Simulation summary

crystal & space group & method & result \\
\hline
Tl3GdS3 & P21/m & r2SCAN+rVV10 shifted to the HSE06 gap & static refractive index n(0) 2.77; high-frequency relative permittivity 7.65; RI at 589 nm 3.15; optical birefringence (λ → ∞) 0.074; birefringence value (Δn) at λ = 589 nm 0.167; absorption threshold for vertical transitions at α = 1 μm⁻¹ 2.32 eV \\
Ge$_{2}$InRh$_{5}$Y$_{2}$ & P4/mbm & r2SCAN & principal EFG component V$_{zz}$ at the Ge site -3.77 ×10²¹ V/m²; EFG asymmetry (Ge) 0.25; magnitude of the Ge quadrupole coupling constant 17.9 MHz; highest NQR transition frequency for Ge 2.96 MHz \\
CdF$_{6}$MoTl$_{2}$ & Fm$\bar{3}$m & r2SCAN+U & ħω_p 2.40 eV; root mean square (RMS) electron velocity on the Fermi surface 5.03 ×10⁵ m/s; ρ$_{0}$ × λ 43.7 ×10⁻¹⁶ Ω m²; spin polarization of the current 6 % \\
Ge$_{5}$La$_{8}$Sn & I$\bar{4}$ & r2SCAN & resistivity × MFP, worst axis 894 ×10⁻¹⁶ Ω m² \\